First-principles data

DFT (r2SCAN) gives Ge3Si (space group P-4m2) a bulk modulus of 78 GPa.
r²SCAN+rVV10 predicts that SrV2O5 (space group Pmmn) has a bulk modulus of 70 GPa.
DFT (r2SCAN) gives ErRbTe4 (space group No. 125) a bulk modulus of 29 GPa.
DFT (r2SCAN) predicts that Ag2Ta3N (space group No. 213) has a bulk modulus of 223 GPa.